First-principles data

At the r2SCAN shifted to the HSE06 gap+SOC level, BiGaSeO6 [P-31c] shows a direct optical absorption onset E_onset at 1 μm⁻¹ of 3.07 eV, a calculated onset energy in excess of the band gap Eg of 0.25 eV, a direct optical absorption onset E_onset at 10 μm⁻¹ of 3.47 eV, an α_direct at λ = 589 nm of 0.00 per μm and a limiting efficiency of a 0.5-micrometre-thick solar cell based on the direct absorption spectrum of 3.3 %.

According to r2SCAN+U shifted to the HSE06 gap, Ni2Te3O8 [C2/c] has a direct optical absorption onset E_onset at 1 μm⁻¹ of 4.53 eV, a calculated onset energy in excess of the band gap Eg of 0.16 eV, a direct optical absorption onset E_onset at 10 μm⁻¹ of 4.68 eV, an α_direct at λ = 589 nm of 0.00 per μm and a limiting efficiency of a 0.5-micrometre-thick solar cell based on the direct absorption spectrum of 0.0 %.

At the r2SCAN shifted to the HSE06 gap level, PdScF6 [P-1] shows a direct optical absorption onset E_onset at 1 μm⁻¹ of 2.92 eV, a calculated onset energy in excess of the band gap Eg of 0.12 eV, a direct optical absorption onset E_onset at 10 μm⁻¹ of 3.52 eV, an α_direct at λ = 589 nm of 0.00 per μm and a limiting efficiency of a 0.5-micrometre-thick solar cell based on the direct absorption spectrum of 2.7 %.

According to r2SCAN shifted to the HSE06 gap, CuAl2O4 [I41/amd] has a direct optical absorption onset E_onset at 1 μm⁻¹ of 3.17 eV, a calculated onset energy in excess of the band gap Eg of 0.11 eV, a direct optical absorption onset E_onset at 10 μm⁻¹ of 3.21 eV, an α_direct at λ = 589 nm of 0.00 per μm and a limiting efficiency of a 0.5-micrometre-thick solar cell based on the direct absorption spectrum of 2.9 %.

According to r2SCAN shifted to the HSE06 gap, RbAlF4 [P4/mbm] has a direct optical absorption onset E_onset at 1 μm⁻¹ of 9.99 eV, a calculated onset energy in excess of the band gap Eg of 0.46 eV, a direct optical absorption onset E_onset at 10 μm⁻¹ of 10.73 eV, an α_direct at λ = 589 nm of 0.00 per μm and a limiting efficiency of a 0.5-micrometre-thick solar cell based on the direct absorption spectrum of 0.0 %.

At the r2SCAN shifted to the HSE06 gap level, β-HfMo2O8 [C2/c] shows a direct optical absorption onset E_onset at 1 μm⁻¹ of 4.51 eV, a calculated onset energy in excess of the band gap Eg of 0.14 eV, a direct optical absorption onset E_onset at 10 μm⁻¹ of 4.81 eV, an α_direct at λ = 589 nm of 0.00 per μm and a limiting efficiency of a 0.5-micrometre-thick solar cell based on the direct absorption spectrum of 0.0 %.

At the r2SCAN+U shifted to the HSE06 gap level, Ba2VO4 [I4/mmm] shows a direct optical absorption onset E_onset at 1 μm⁻¹ of 4.15 eV, a calculated onset energy in excess of the band gap Eg of 1.46 eV, a direct optical absorption onset E_onset at 10 μm⁻¹ of 4.44 eV, an α_direct at λ = 589 nm of 0.00 per μm and a limiting efficiency of a 0.5-micrometre-thick solar cell based on the direct absorption spectrum of 0.9 %.

At the r2SCAN shifted to the HSE06 gap level, RbVO2(SeO4)·3H2O [P21] shows a direct optical absorption onset E_onset at 1 μm⁻¹ of 4.99 eV, a calculated onset energy in excess of the band gap Eg of 0.39 eV, a direct optical absorption onset E_onset at 10 μm⁻¹ of 5.58 eV, an α_direct at λ = 589 nm of 0.00 per μm and a limiting efficiency of a 0.5-micrometre-thick solar cell based on the direct absorption spectrum of 0.0 %.

According to r2SCAN shifted to the HSE06 gap, Ba8ZrTi7O24 [I4mm] has a direct optical absorption onset E_onset at 1 μm⁻¹ of 3.78 eV, a calculated onset energy in excess of the band gap Eg of 0.43 eV, a direct optical absorption onset E_onset at 10 μm⁻¹ of 4.32 eV, an α_direct at λ = 589 nm of 0.00 per μm and a limiting efficiency of a 0.5-micrometre-thick solar cell based on the direct absorption spectrum of 0.3 %.

At the r2SCAN shifted to the HSE06 gap level, Rb2Li2SnO4 [C2/m] shows a direct optical absorption onset E_onset at 1 μm⁻¹ of 4.70 eV, a calculated onset energy in excess of the band gap Eg of 0.40 eV, a direct optical absorption onset E_onset at 10 μm⁻¹ of 5.34 eV, an α_direct at λ = 589 nm of 0.00 per μm and a limiting efficiency of a 0.5-micrometre-thick solar cell based on the direct absorption spectrum of 0.0 %.

According to r2SCAN shifted to the HSE06 gap, La4VOSe6 [P63mc] has a direct optical absorption onset E_onset at 1 μm⁻¹ of 3.14 eV, a calculated onset energy in excess of the band gap Eg of 0.22 eV, a direct optical absorption onset E_onset at 10 μm⁻¹ of 3.24 eV, an α_direct at λ = 589 nm of 0.00 per μm and a limiting efficiency of a 0.5-micrometre-thick solar cell based on the direct absorption spectrum of 3.3 %.

According to r2SCAN shifted to the HSE06 gap, CsMgAlF6 [Imma] has a direct optical absorption onset E_onset at 1 μm⁻¹ of 9.59 eV, a calculated onset energy in excess of the band gap Eg of 0.25 eV, a direct optical absorption onset E_onset at 10 μm⁻¹ of 10.59 eV, an α_direct at λ = 589 nm of 0.00 per μm and a limiting efficiency of a 0.5-micrometre-thick solar cell based on the direct absorption spectrum of 0.0 %.